HSE06+D3(BJ) run on C2H2N6O4 (P21/c), at 4 GPa finished: calculated bandgap = 4.71 eV
HISS run on UPtSn (P-62m), +1.5% uniaxial strain along [1-100] finished: calculated bandgap = 0.00 eV